Calculated properties

At the r²SCAN level, tetragonal Ti<sub>6</sub>FeRu in I4/mmm shows a log moment slope with log volume of 5.24 and a hydrostatic bulk modulus of 138 GPa.
According to r²SCAN, orthorhombic Zr<sub>3</sub>SnP in Cmcm has an interband ε2 (0.5 eV) of 40, an interband ε2 (0.75 eV) of 39, an interband ε2 (1 eV) of 33, an interband ε2 (1.25 eV) of 25, an interband ε2 (1.5 eV) of 22 and an interband ε2 (2 eV) of 18.
At the r2SCAN+rVV10 level, monoclinic C<sub>11</sub>H<sub>14</sub>O<sub>3</sub>S<sub>2</sub> in P2<sub>1</sub> shows an elastic constant (C11) of 15.6 GPa, an elastic constant (C12) of 9.5 GPa, an elastic constant (C13) of 9.4 GPa, an elastic constant (C22) of 19.0 GPa, an elastic constant (C23) of 9.4 GPa and an elastic constant (C33) of 14.6 GPa.
According to r2SCAN+U, HgZnNi2F8 in Cmmm has a net moment of 0.0 μB/atom.
At the r²SCAN level, Ti3CrIr2 in Cmmm shows a volume of 14 Å³/atom.
At the r²SCAN level, orthorhombic WNiPd in Cmcm shows a permittivity at 633 nm (ε1) of 8.6 and a permittivity at 633 nm (ε2) of 30.
According to r2SCAN+rVV10, trigonal RbMgNpBr<sub>6</sub> in P-31c has a net moment of 0.4 μB/atom.
At the r²SCAN level, orthorhombic Nb<sub>2</sub>Co<sub>2</sub>Ni in Immm shows a quadrupole coupling size (Co) of 9.14 MHz, a highest NQR line (Co) of 1.84 MHz, a field gradient Vzz (Ni) of 2.86 ×10²¹ V/m², a field gradient's asymmetry (Ni) of 0.68, a quadrupole coupling size (Ni) of 11.2 MHz and a highest NQR line (Ni) of 6.01 MHz.